DFT results

Crystal & Symmetry & Method & K0 [GPa] \\
\hline
Cr3Pd & Pm-3n & PET-OMat-S (machine-learned potential) & 110 \\